{"compound": "anatase TiO2", "space_group": "I41/amd", "system": "Mn on Ti's site, charge -1, spin 2, about D2d symmetry, nucleus: Ti with 6 O at 1.92 to 2.02 Å, 3.02 Å from the atom with the most spin, mean of 4 alike", "method": "DD-PBE0 on HSE06 geometries", "remark": "hardly checked against measurements for such a metal", "A_iso(⁴⁷Ti) [MHz]": -0.76, "axial component of the ⁴⁷Ti hyperfine tensor, (A∥ − a_iso)/2 [MHz]": -0.21}
{"compound": "tetragonal strontium titanium oxide", "space_group": "No. 140", "system": "silver at the titanium position, charge -2, spin 1/2, about Ci symmetry, nucleus: Ti with 6 O at 1.84 to 2.01 Å, 3.89 Å from the atom with the most spin, mean of 2 alike", "method": "PBEsol on HSE06 geometries", "remark": "hardly checked against measurements for such a metal; some of the distortion may be the host's own", "A_iso(⁴⁷Ti) [MHz]": -9.52, "axial component of the ⁴⁷Ti hyperfine tensor, (A∥ − a_iso)/2 [MHz]": -1.94}
{"compound": "monoclinic ZrO2", "space_group": "P21/c", "system": "N on O's site next to Ti on Zr's site, charge +2, spin 1/2, on the O site with 3 Zr at a mean 2.09 Å, about C1 symmetry, nucleus: Ti with 6 O at 1.92 to 2.28 Å and 1 N at 2.02 Å, part of the defect, 2.02 Å from the atom with the most spin", "method": "PBEsol on HSE06 geometries", "remark": "transition-metal guests' couplings missed their lab check; much of the isotropic part may be the PAW potential's error; the orbital term is left out, and may be large", "A_iso(⁴⁷Ti) [MHz]": 0.76}